Computed values

According to r²SCAN, a-In-W-O (In:W = 5:1) containing an H_i defect (charge +1, as a hydroxyl whose O is bonded to In at 2.17 Å, In at 2.27 Å, with the next O 2.29 Å from H) (remark: a learned potential made the glass; this method's wavenumbers just missed their lab check) has an O-H stretching vibration wavenumber without anharmonic correction of 3632 cm^-1, an O–H bond distance of 0.973 Å and a Bader charge of H of 0.59 e.